Relaxed structures from a DFT study of interstitial B near the interface of SiO2 on Si3N4

They can include metastable forms and reference structures, such as a clean host or a free molecule. Learned potentials proposed many of the starting structures, and made any amorphous part.

A periodic cell (BH11N81O75Si97, charge +1), relaxed in HSE06:
265
Lattice="11.3 0 0 0 11.3 0 0.0291 0.0511 25.4063" pbc="T T T"
O 8.443 8.886 0.028
O 6.299 10.146 0.165
O 9.043 5.929 0.288
Si 6.891 8.638 0.259
Si 3.242 9.693 0.308
O 10.511 10.681 0.251
N 1.775 6.456 0.361
Si 9.226 2.382 0.468
O 10.379 3.529 0.465
N 10.739 7.904 0.457
O 5.1 5.829 0.771
N 4.195 8.307 0.832
N 1.687 9.263 0.862
Si 6.295 4.701 1.045
N 3.784 11.108 1.105
Si 1.309 2.381 1.177
B 0.105 4.003 1.168
N 7.961 3.136 1.31
Si 3.618 3.884 1.347
Si 5.5 10.872 1.329
Si 9.979 6.654 1.365
N 6.25 0.981 1.732
N 9.243 1.048 1.684
Si 10.647 0.023 1.764
O 2.816 2.518 1.751
N 5.191 3.507 1.753
N 6.637 7.971 1.84
N 11.234 5.329 1.922
Si 1.618 6.17 1.992
N 0.61 1.166 2.157
Si 7.722 1.599 2.157
N 2.775 4.983 2.358
N 7.155 5.311 2.443
Si 5.027 8.387 2.389
Si 1.258 9.245 2.537
Si 5.498 2.135 2.79
N 10.977 9.948 2.759
N 5.177 10.015 2.838
Si 7.974 3.9 2.892
N 9.186 7.107 2.872
H 10.219 9.287 2.882
Si 3.744 11.003 2.902
Si 7.401 6.938 2.959
N 1.389 7.559 3.058
N 7.061 2.52 3.525
H 3.743 6.726 3.456
N 2.333 10.208 3.493
Si 10.979 4.609 3.588
N 4.3 1.233 3.685
N 9.488 3.824 3.746
N 4.397 7.456 3.698
Si 0.681 1.719 3.849
N 0.894 3.451 3.797
Si 2.416 4.242 3.861
H 9.705 1.885 4.12
N 10.438 1.271 4.437
Si 9.649 6.74 4.52
N 11.161 6.018 4.601
N 6.838 7.388 4.582
N 2.416 5.674 4.73
Si 1.361 6.936 4.73
N 1.931 1.147 4.904
N 3.442 3.524 5.006
Si 3.505 1.854 5.13
N 8.443 5.558 5.082
Si 1.869 10.719 5.1
H 7.438 2.446 5.234
Si 5.252 7.204 5.17
Si 9.019 4.03 5.498
N 0.305 10.398 5.663
Si 10.268 0.3 5.781
N 9.275 7.774 5.84
Si 7.791 6.847 5.923
N 8.078 2.714 5.994
Si 3.31 4.995 5.975
N 4.874 5.66 6.016
N 1.849 7.7 6.212
N 3.067 10.138 6.216
N 8.909 10.673 6.27
H 5.545 10.67 6.412
H 10.766 5.118 6.466
N 5.064 8.273 6.551
N 4.16 1.528 6.694
N 10.139 4.363 6.699
Si 3.355 8.524 6.798
Si 9.293 9.083 6.898
Si 4.274 11.124 6.967
N 10.729 0.847 7.306
N 2.275 5.168 7.369
Si 5.794 5.26 7.435
N 7.005 6.543 7.388
Si 0.344 10.632 7.377
Si 7.468 2.481 7.579
N 6.061 3.534 7.654
N 7.694 9.148 7.729
Si 1.828 6.79 7.751
Si 7.972 10.888 7.751
N 6.789 0.862 7.915
Si 6.328 8.126 7.855
N 10.753 9.275 7.945
N 1.626 0.199 8.128
Si 4.672 2.539 8.094
N 0.581 3.154 8.262
Si 10.249 3.792 8.278
N 3.168 7.687 8.318
Si 0.529 1.488 8.409
N 8.932 2.705 8.522
Si 1.953 4.06 8.634
N 4.207 10.828 8.688
N 4.902 5.539 8.842
N 3.263 3.087 8.879
N 0.577 6.944 8.936
Si 5.654 0.356 9.233
N 8.874 11.152 9.182
Si 0.235 8.599 9.303
Si 4.3 7.011 9.441
Si 2.586 10.962 9.427
N 5.62 8.137 9.457
Si 9.409 1.443 9.592
N 10.22 4.857 9.612
H 5.261 4.976 9.603
N 5.085 1.844 9.701
N 1.686 9.541 9.855
N 11.09 1.253 9.963
N 1.711 4.831 10.16
H 9.392 4.803 10.186
Si 0.25 5.74 10.215
N 6.467 10.634 10.284
Si 3.559 2.291 10.415
N 2.403 0.988 10.653
Si 8.049 11.165 10.677
Si 5.873 9.128 10.843
N 10.906 8.674 10.891
N 8.44 1.561 10.98
N 3.867 6.486 11.026
H 8.804 7.031 11.043
Si 2.932 5.016 11.35
Si 0.652 0.846 11.369
Si 1.179 9.201 11.461
N 3.677 3.473 11.7
N 11.175 6.251 11.845
Si 9.974 7.533 11.774
O 7.057 8.732 11.911
N 4.476 9.162 11.902
N 8.713 10.74 12.223
Si 3.772 7.628 12.315
N 0.961 10.667 12.267
N 2.046 8.006 12.389
Si 9.091 1.151 12.49
N 10.793 1.578 12.584
O 2.24 5.413 12.775
O 5.62 4.736 12.923
Si 1.162 6.613 12.936
Si 7.447 9.922 12.996
N 6.1 11.048 13.018
Si 4.549 3.528 13.24
N 9.613 8.162 13.322
Si 4.621 10.235 13.303
H 10.188 8.971 13.529
O 3.277 11.123 13.5
O 5.431 2.232 13.557
O 8.057 1.617 13.672
N 4.664 7.044 13.745
Si 1.719 10.742 13.79
Si 6.52 1.133 13.941
Si 6.018 5.954 13.912
O 7.464 6.745 13.896
Si 0.135 1.878 14.119
O 1.227 3.056 14.149
O 0.848 6.888 14.512
Si 8.417 7.936 14.524
O 0.929 0.555 14.614
O 3.625 3.724 14.598
N 7.573 9.434 14.644
O 1.546 9.421 14.668
N 4.853 9.536 14.881
O 10.287 2.194 15.185
Si 4.529 7.909 15.237
O 6.198 5.152 15.32
Si 2.264 3.281 15.388
O 6.391 0.524 15.453
Si 1.549 8.022 15.456
Si 6.285 10.187 15.615
O 3.064 7.617 15.828
O 9.124 7.766 15.962
O 2.431 1.879 16.238
O 5.648 7.392 16.318
O 1.539 4.37 16.395
Si 6.345 5.963 16.708
Si 10.262 2.01 16.783
O 10.525 5.806 16.83
O 0.84 8.253 16.878
O 8.763 1.587 17.128
Si 9.312 6.789 17.232
O 6.14 9.963 17.224
O 0.095 0.975 17.26
O 7.841 6.092 17.32
Si 1.701 0.91 17.371
Si 0.245 4.673 17.362
O 10.612 3.38 17.527
O 1.977 10.59 17.49
O 5.498 5.128 17.76
Si 1.234 9.263 18.095
O 4.694 2.815 18.443
Si 7.993 1.788 18.521
O 7.298 3.248 18.616
Si 5.835 10.785 18.589
O 6.857 0.698 18.665
O 2.271 1.59 18.731
O 9.666 7.509 18.656
O 11.108 9.693 18.741
O 4.389 0.184 18.758
Si 5.831 3.921 18.763
O 0.697 5.092 18.841
Si 3.827 1.651 19.158
O 2.123 8.414 19.185
Si 9.985 8.841 19.539
O 9.086 1.46 19.661
O 8.57 9.574 19.78
O 6.036 9.854 19.905
O 5.78 4.643 20.202
O 3.855 6.562 20.221
Si 0.779 4.977 20.442
Si 2.525 7.475 20.459
O 3.895 2.075 20.719
O 1.854 3.812 20.752
Si 7.363 9.871 20.829
O 1.329 6.446 20.893
Si 4.853 5.612 21.096
O 10.608 8.743 21.052
Si 8.986 0.986 21.199
O 10.665 4.555 21.174
O 7.667 0.052 21.464
Si 3.136 3.233 21.544
O 10.239 0.058 21.627
O 2.886 8.451 21.716
O 8.974 2.421 21.959
O 4.012 4.531 21.977
O 5.786 6.544 22.013
O 7.218 8.773 22.011
Si 10.839 9.948 22.134
Si 10.042 3.584 22.34
O 1.115 10.247 22.395
O 2.64 2.49 22.878
Si 6.801 7.456 22.859
O 11.268 2.741 22.953
Si 2.198 9.19 22.96
O 8.134 6.604 23.226
O 9.311 4.41 23.527
O 10.131 9.435 23.499
Si 1.361 3.007 23.681
O 1.443 4.68 23.758
O 1.294 8.114 23.79
O 3.71 6.539 24.051
O 3.235 9.795 24.068
Si 8.364 5.438 24.32
N 6.15 7.788 24.416
H 9.048 1.914 24.531
Si 2.566 5.509 24.59
O 6.993 4.797 24.925
O 1.329 2.089 25.011
Si 9.976 9.32 25.09
O 3.347 4.234 25.214
Si 4.775 7.113 25.167
Si 1.087 7.991 25.375

A periodic cell (BH11N81O75Si97, charge +1), relaxed in HSE06:
265
Lattice="11.3 0 0 0 11.3 0 0.0291 0.0511 25.4063" pbc="T T T"
O 8.388 9.01 0.009
O 0.863 3.818 0.126
O 6.155 10.196 0.093
Si 6.851 8.712 0.228
O 8.985 5.9 0.34
N 1.782 6.474 0.304
Si 3.149 9.667 0.28
O 10.502 10.639 0.291
N 10.679 7.875 0.41
Si 9.723 2.526 0.817
O 5.035 5.979 0.811
N 4.178 8.392 0.806
B 11.177 3.97 0.95
N 1.626 9.247 0.86
Si 2.103 1.212 0.978
Si 6.178 4.841 1.069
N 3.518 11.237 1.111
N 8.205 3.166 1.292
Si 3.559 3.854 1.259
Si 5.441 11.003 1.25
Si 9.96 6.637 1.365
N 6.252 1.082 1.591
O 2.878 2.44 1.661
N 5.157 3.577 1.725
N 6.635 8.042 1.826
Si 10.677 11.224 1.813
N 9.362 1.043 1.857
N 11.174 5.29 1.868
Si 1.568 6.101 1.905
Si 7.79 1.648 2.034
N 0.818 0.909 2.104
N 2.72 4.919 2.284
Si 5.023 8.427 2.347
N 7.127 5.342 2.436
Si 1.253 9.172 2.555
Si 5.527 2.198 2.73
N 5.122 10.098 2.693
Si 7.997 3.926 2.837
N 10.973 9.839 2.8
Si 7.402 6.975 2.941
N 9.182 7.115 2.869
H 10.22 9.171 2.921
N 1.395 7.489 3.011
Si 3.725 11.013 2.993
N 7.075 2.544 3.424
Si 10.977 4.558 3.513
H 3.651 6.895 3.464
N 2.362 10.118 3.526
N 4.344 1.248 3.655
Si 0.773 1.668 3.741
N 0.908 3.401 3.68
N 9.481 3.822 3.745
N 4.41 7.524 3.678
Si 2.413 4.219 3.808
H 9.798 1.853 4.037
N 10.534 1.252 4.374
Si 9.659 6.707 4.508
N 11.167 5.967 4.561
N 6.843 7.415 4.564
N 2.439 5.654 4.675
Si 1.357 6.891 4.694
N 1.995 1.109 4.847
N 3.442 3.513 4.969
Si 3.538 1.853 5.119
N 8.434 5.556 5.074
Si 1.882 10.692 5.113
H 7.444 2.432 5.198
Si 5.26 7.216 5.151
Si 9.019 4.022 5.473
Si 10.304 0.312 5.742
N 0.321 10.394 5.663
N 9.296 7.766 5.817
Si 3.318 4.987 5.935
Si 7.8 6.857 5.904
N 8.078 2.697 5.959
N 4.88 5.662 5.981
N 1.862 7.676 6.17
N 3.08 10.13 6.224
N 8.935 10.684 6.241
H 10.796 5.072 6.422
H 5.548 10.669 6.405
N 5.071 8.273 6.534
N 4.175 1.527 6.683
N 10.143 4.345 6.672
Si 3.362 8.51 6.781
Si 9.309 9.087 6.865
Si 4.281 11.123 6.972
N 10.742 0.863 7.278
N 2.283 5.158 7.332
Si 5.799 5.265 7.408
N 7.009 6.55 7.365
Si 0.341 10.64 7.374
Si 7.473 2.478 7.551
N 6.068 3.538 7.628
Si 1.83 6.78 7.722
N 7.704 9.154 7.692
Si 7.99 10.894 7.728
Si 6.338 8.132 7.839
N 6.796 0.861 7.897
N 10.756 9.278 7.931
N 1.63 0.203 8.119
Si 4.683 2.545 8.088
N 0.587 3.161 8.245
Si 10.252 3.794 8.257
N 3.169 7.678 8.295
Si 0.534 1.496 8.395
N 8.933 2.706 8.498
Si 1.963 4.063 8.614
N 4.213 10.835 8.688
N 4.907 5.542 8.816
N 3.271 3.087 8.867
N 0.58 6.941 8.908
Si 5.666 0.36 9.227
N 8.882 11.156 9.167
Si 0.239 8.596 9.285
Si 4.305 7.012 9.425
N 5.628 8.141 9.44
Si 2.586 10.964 9.42
Si 9.411 1.45 9.577
N 10.223 4.857 9.592
H 5.27 4.978 9.574
N 5.095 1.85 9.692
N 1.689 9.539 9.839
N 11.093 1.261 9.949
N 1.72 4.84 10.136
H 9.394 4.807 10.164
Si 0.254 5.741 10.195
N 6.479 10.634 10.27
Si 3.562 2.29 10.407
N 2.405 0.989 10.642
Si 8.061 11.166 10.669
Si 5.885 9.127 10.834
N 10.908 8.67 10.873
N 8.447 1.564 10.966
N 3.875 6.484 11.011
H 8.805 7.029 11.025
Si 2.935 5.016 11.336
Si 0.648 0.852 11.363
Si 1.179 9.201 11.447
N 3.662 3.465 11.697
N 11.178 6.25 11.826
Si 9.973 7.53 11.761
O 7.074 8.738 11.9
N 4.49 9.154 11.89
N 8.719 10.751 12.22
Si 3.776 7.625 12.303
N 0.959 10.667 12.251
N 2.049 8.006 12.371
Si 9.089 1.165 12.484
N 10.798 1.588 12.582
O 2.239 5.412 12.758
O 5.585 4.723 12.931
Si 1.163 6.614 12.923
Si 7.458 9.924 12.997
N 6.107 11.046 13.007
Si 4.513 3.518 13.256
N 9.602 8.154 13.309
Si 4.635 10.224 13.295
H 10.188 8.951 13.533
O 3.288 11.106 13.471
O 8.034 1.642 13.643
O 5.397 2.22 13.568
N 4.656 7.043 13.738
Si 1.731 10.739 13.77
Si 6.509 1.135 13.933
Si 6.004 5.946 13.908
O 7.448 6.738 13.873
Si 0.12 1.868 14.135
O 1.137 3.107 14.25
O 0.845 6.891 14.496
Si 8.404 7.92 14.514
O 0.986 0.58 14.588
O 3.576 3.708 14.605
N 7.572 9.428 14.646
O 1.535 9.422 14.651
N 4.859 9.535 14.878
O 10.228 2.046 15.184
Si 4.525 7.909 15.233
O 6.193 5.148 15.314
O 6.399 0.523 15.445
Si 1.542 8.026 15.447
Si 2.23 3.294 15.45
Si 6.283 10.189 15.629
O 3.057 7.623 15.817
O 9.11 7.723 15.947
O 2.418 1.889 16.288
O 5.638 7.384 16.317
O 1.55 4.386 16.486
Si 6.323 5.947 16.711
Si 10.244 1.947 16.791
O 10.525 5.806 16.883
O 0.836 8.259 16.869
O 8.763 1.512 17.192
Si 9.29 6.775 17.242
O 6.113 9.99 17.241
O 0.102 0.951 17.29
O 7.815 6.079 17.333
Si 1.707 0.904 17.42
Si 0.218 4.65 17.423
O 10.574 3.357 17.454
O 1.993 10.581 17.51
O 5.452 5.097 17.732
Si 1.24 9.252 18.099
Si 7.972 1.793 18.558
O 4.653 2.818 18.562
O 7.265 3.247 18.563
Si 5.819 10.788 18.632
O 6.848 0.694 18.726
O 9.625 7.524 18.653
O 11.115 9.681 18.745
O 4.379 0.186 18.841
O 2.253 1.568 18.792
Si 5.809 3.924 18.772
O 0.582 4.993 18.942
O 2.121 8.386 19.18
Si 3.796 1.643 19.275
Si 9.977 8.844 19.535
O 9.032 1.562 19.748
O 8.58 9.612 19.776
O 6.046 9.839 19.935
O 5.839 4.696 20.184
O 3.855 6.546 20.225
Si 0.778 4.925 20.543
Si 2.518 7.447 20.458
O 3.84 2.029 20.842
O 1.889 3.788 20.786
Si 7.383 9.876 20.844
O 1.321 6.43 20.894
Si 4.871 5.608 21.094
O 10.59 8.722 21.05
Si 8.987 1.003 21.258
O 10.705 4.495 21.349
O 7.676 0.048 21.508
O 10.246 0.044 21.58
Si 3.121 3.233 21.673
O 2.881 8.442 21.709
O 4.083 4.512 21.981
O 5.787 6.568 22.007
O 7.283 8.752 22.014
O 9.06 2.367 22.123
Si 10.829 9.945 22.108
O 1.105 10.252 22.348
Si 10.125 3.525 22.537
Si 6.821 7.445 22.852
Si 2.171 9.198 22.923
O 2.672 2.568 23.049
O 0.038 2.744 23.23
O 8.107 6.536 23.263
O 1.617 4.779 23.482
O 10.122 9.457 23.487
O 9.326 4.345 23.706
O 1.257 8.148 23.769
Si 1.424 3.058 24
O 3.716 6.632 24.008
O 3.183 9.832 24.061
Si 8.314 5.384 24.381
N 6.148 7.835 24.397
Si 2.578 5.551 24.482
O 1.626 1.596 24.937
H 9.835 2.008 24.878
O 6.904 4.82 24.981
O 3.419 4.295 25.131
Si 4.75 7.195 25.123
Si 9.946 9.325 25.07
Si 1.032 7.97 25.341

A periodic cell (BH11N81O75Si97, net moment 1 μB), relaxed in HSE06:
265
Lattice="11.3 0 0 0 11.3 0 0.0291 0.0511 25.4063" pbc="T T T"
O 6.305 10.125 0.144
Si 6.88 8.615 0.249
O 8.974 5.99 0.335
N 1.756 6.414 0.315
Si 3.243 9.699 0.294
O 10.389 10.686 0.332
N 10.727 7.914 0.442
Si 9.664 3.025 0.566
O 0.959 3.617 0.776
O 5.041 5.907 0.805
N 4.195 8.33 0.82
N 1.691 9.246 0.834
Si 1.394 2.032 1.023
B 11.06 4.17 1.081
Si 6.168 4.785 1.118
N 3.79 11.101 1.09
Si 3.554 3.779 1.335
Si 5.528 10.907 1.292
N 8.224 2.977 1.387
Si 9.946 6.721 1.401
N 6.244 1.049 1.611
O 2.839 2.353 1.684
N 5.152 3.532 1.776
N 6.639 7.938 1.829
N 11.147 5.433 1.931
Si 1.592 6.117 1.949
Si 10.482 11.199 1.906
N 0.481 1.134 2.134
Si 7.801 1.448 2.159
N 2.751 4.924 2.33
N 8.987 0.385 2.384
Si 5.046 8.402 2.374
N 7.158 5.266 2.456
Si 1.312 9.198 2.526
Si 5.537 2.133 2.748
N 11.058 9.838 2.805
N 5.222 10.033 2.804
Si 7.984 3.821 2.885
N 9.157 7.13 2.91
Si 3.782 11.002 2.891
Si 7.398 6.912 2.97
N 1.451 7.513 3.026
H 10.309 9.225 3.093
N 7.053 2.49 3.491
Si 10.947 4.608 3.537
H 3.688 6.811 3.458
N 2.38 10.189 3.479
N 4.33 1.229 3.669
N 4.407 7.477 3.689
H 9.704 1.213 3.779
Si 0.643 1.752 3.819
N 0.885 3.471 3.752
N 9.468 3.86 3.768
Si 2.401 4.245 3.853
N 10.439 1.354 4.496
Si 9.647 6.728 4.548
N 11.165 6.019 4.599
N 6.831 7.371 4.59
N 2.433 5.677 4.719
Si 1.362 6.923 4.703
N 1.928 1.157 4.853
N 3.429 3.52 5
Si 3.51 1.85 5.096
N 8.456 5.562 5.142
Si 1.868 10.73 5.064
H 7.433 2.439 5.208
Si 5.246 7.205 5.164
Si 9.028 4.005 5.481
N 0.322 10.395 5.677
Si 10.29 0.321 5.782
Si 7.788 6.853 5.94
N 9.27 7.788 5.854
N 8.044 2.726 5.991
Si 3.311 4.987 5.962
N 4.869 5.664 6.021
N 1.853 7.699 6.192
N 3.061 10.152 6.208
N 8.925 10.691 6.278
H 10.845 5.018 6.401
H 5.542 10.679 6.42
N 5.056 8.28 6.546
N 4.148 1.535 6.687
N 10.18 4.306 6.668
Si 3.346 8.536 6.778
Si 9.294 9.099 6.897
Si 4.265 11.134 6.961
N 10.744 0.853 7.316
N 2.272 5.17 7.362
Si 5.786 5.272 7.439
N 6.992 6.561 7.405
Si 0.359 10.636 7.376
Si 7.457 2.495 7.567
N 6.05 3.547 7.671
Si 1.826 6.797 7.729
N 7.685 9.168 7.729
Si 7.973 10.904 7.739
Si 6.318 8.145 7.847
N 6.785 0.873 7.919
N 10.756 9.289 7.956
N 1.634 0.203 8.143
Si 4.664 2.543 8.086
N 0.587 3.155 8.285
Si 10.254 3.791 8.257
N 3.158 7.701 8.308
Si 0.537 1.49 8.416
N 8.926 2.717 8.518
Si 1.956 4.069 8.63
N 4.208 10.835 8.689
N 4.887 5.553 8.846
N 3.263 3.095 8.885
N 0.583 6.952 8.932
Si 5.653 0.365 9.228
N 8.868 11.164 9.182
Si 0.24 8.605 9.299
Si 4.287 7.028 9.432
Si 2.593 10.965 9.432
N 5.608 8.155 9.457
Si 9.408 1.455 9.582
N 10.221 4.865 9.594
H 5.249 4.991 9.606
N 5.079 1.848 9.704
N 1.693 9.544 9.866
N 11.087 1.256 9.97
N 1.711 4.841 10.16
H 9.384 4.82 10.153
Si 0.248 5.746 10.2
N 6.461 10.65 10.295
Si 3.557 2.296 10.414
N 2.404 0.992 10.666
Si 8.045 11.181 10.671
Si 5.867 9.14 10.839
N 10.907 8.678 10.89
N 8.44 1.575 10.977
N 3.861 6.5 11.027
H 8.8 7.037 11.041
Si 2.929 5.026 11.345
Si 0.651 0.853 11.369
Si 1.175 9.208 11.463
N 3.667 3.478 11.707
N 11.173 6.253 11.838
Si 9.975 7.536 11.768
O 7.049 8.742 11.915
N 4.474 9.171 11.911
N 8.706 10.754 12.224
Si 3.766 7.638 12.314
N 0.95 10.672 12.273
N 2.041 8.016 12.4
Si 9.084 1.165 12.485
N 10.788 1.587 12.592
O 2.239 5.42 12.775
O 5.601 4.739 12.937
Si 1.157 6.617 12.932
Si 7.442 9.935 12.992
N 6.093 11.059 13.028
Si 4.524 3.533 13.251
N 9.613 8.163 13.318
Si 4.618 10.24 13.31
H 10.18 8.98 13.517
O 3.27 11.118 13.513
O 5.41 2.24 13.584
O 8.042 1.638 13.663
N 4.659 7.055 13.75
Si 1.71 10.743 13.791
Si 6.512 1.145 13.946
Si 6.01 5.963 13.913
O 7.458 6.752 13.892
Si 0.115 1.876 14.131
O 1.173 3.086 14.205
O 0.843 6.884 14.511
Si 8.415 7.941 14.518
O 0.938 0.568 14.616
O 3.593 3.727 14.61
N 7.575 9.442 14.642
O 1.52 9.428 14.677
N 4.856 9.548 14.894
O 10.247 2.134 15.194
Si 4.524 7.921 15.24
O 6.198 5.165 15.323
Si 2.241 3.287 15.42
O 6.399 0.533 15.46
Si 1.537 8.023 15.454
Si 6.295 10.195 15.619
O 3.056 7.633 15.827
O 9.118 7.761 15.959
O 2.423 1.874 16.248
O 5.638 7.403 16.327
O 1.533 4.364 16.459
Si 6.337 5.975 16.711
Si 10.244 1.977 16.793
O 10.511 5.8 16.841
O 0.827 8.242 16.879
O 8.76 1.532 17.173
Si 9.304 6.794 17.237
O 6.176 9.97 17.232
O 0.094 0.963 17.275
O 7.829 6.103 17.331
Si 1.699 0.894 17.375
Si 0.211 4.659 17.397
O 10.572 3.365 17.507
O 1.972 10.572 17.492
O 5.483 5.134 17.751
Si 1.225 9.246 18.1
O 4.697 2.797 18.374
Si 7.986 1.789 18.554
O 7.29 3.251 18.587
Si 5.849 10.774 18.605
O 4.395 0.165 18.734
O 6.85 0.702 18.721
O 2.278 1.569 18.731
Si 5.816 3.911 18.735
O 9.661 7.512 18.66
O 11.104 9.688 18.746
O 0.587 5.059 18.901
Si 3.844 1.641 19.122
O 2.102 8.384 19.186
Si 9.982 8.841 19.552
O 9.059 1.51 19.721
O 8.566 9.575 19.776
O 6.04 9.843 19.922
O 5.757 4.617 20.18
O 3.828 6.526 20.201
Si 0.753 4.945 20.499
Si 2.508 7.448 20.466
O 3.944 2.094 20.667
O 1.855 3.787 20.723
Si 7.371 9.847 20.849
O 1.313 6.422 20.912
Si 4.835 5.59 21.081
O 10.598 8.741 21.064
Si 8.984 0.981 21.246
O 10.674 4.518 21.301
Si 3.141 3.21 21.513
O 7.68 11.322 21.496
O 10.258 0.058 21.604
O 2.889 8.426 21.709
O 4.008 4.506 21.965
O 5.767 6.537 21.976
O 7.245 8.72 22.003
O 8.982 2.388 22.055
Si 10.855 9.954 22.141
O 1.138 10.24 22.354
Si 10.052 3.539 22.467
O 2.656 2.387 22.792
Si 6.784 7.415 22.86
Si 2.202 9.178 22.953
O 11.27 2.692 23.082
O 8.073 6.492 23.229
O 10.162 9.486 23.517
Si 1.436 2.871 23.705
O 9.289 4.338 23.676
O 1.552 4.559 23.686
O 1.28 8.116 23.771
O 3.695 6.513 24.034
O 3.244 9.784 24.047
Si 8.307 5.412 24.408
N 6.122 7.77 24.397
Si 2.582 5.436 24.581
O 1.505 1.712 24.87
O 6.963 4.746 25.046
Si 4.728 7.138 25.149
Si 9.949 9.334 25.107
H 9.992 1.893 25.157
O 3.439 4.199 25.192
O 8.448 8.856 25.331
Si 1.077 7.97 25.359
